Simulation summary

Sr3As2 [P-3m1]
functional: DFT (PBEsol)
atomic volume: 32 Å3/atom

hexagonal ordered ScTe0.5Se0.5 [P-6m2, no. 187]
functional: hybrid DFT (HSE06)
density of states within about 0.2 eV of the Fermi energy: 0.471 states/eV per atom
⟨v_F⟩: 3.474 10⁵ m/s

orthorhombic CsBi2F7 [Cmmm, no. 65]
functional: WC
remark: doubtful: it includes the strain energy of another functional's geometry
formation energy from the elements: -2.5 eV atom⁻¹

K2TiF6 [Fm-3m]
functional: hybrid DFT (HSE06)
calculated density: 2.685 g/cm³
average nearest-neighbour interatomic distance: 2.113 Å
cell length a: 8.406 Å
average nearest-neighbor distance at the 12-coordinate K site: 2.981 Å
measured: a = 8.32 Å (cubic, high-temperature phase, formed at 300-350 C); K2TiF6 (trigonal, P-3m1): density 3.012 g/cm³

orthorhombic PtAu [Pmmn, no. 59]
functional: DFT-LDA
atomic volume: 16 Å3/atom

tetragonal Li2TlGaS4 [I-4, no. 82], cell parameters taken from Li2TlGaSe4
functional: DFT (PBEsol)
lowest Γ-point phonon frequency excluding acoustic modes (imaginary reported as negative): 80.19 cm-1
average electronic part of the relative permittivity: 5.751
orientationally averaged refractive index in the long-wavelength limit: 2.398

rhombohedral BS
functional: rev-vdW-DF2
formation energy from the elements: -0.5 eV atom⁻¹

trigonal Li2SnN2 [P-3m1, no. 164]
functional: PBEsol+U
ε_s: 17